DFT results

| formula | system | functional | remark | r_min(Mo–N) measured from the solute [Å] | r_min(Mo–Ru) measured from the solute [Å] | Bader charge of the molybdenum solute [e] | Hirshfeld spin moment of the Mo solute [Bohr magnetons] | Mo solute Voronoi volume [Å3] |
|---|---|---|---|---|---|---|---|---|
| Ru(0001)/β-Si₃N₄(0001) CSL heterointerface containing Mo | minimum-energy site, areal solute density 1/1.58 nm⁻², commensurate 25:3 surface cells, θ = 30°, ε(Si₃N₄) = 2.6%, 2.6% | r2SCAN | an idealized interface, with no sites tried inside the Si3N4 | 2.10 | 2.61 | 1.02 | 0.00 | 14.5 |